DFT (PBEsol) gives GeC (space group R-3m) (+1.2% uniaxial strain along [0001]) a volume of 12 Å³/atom.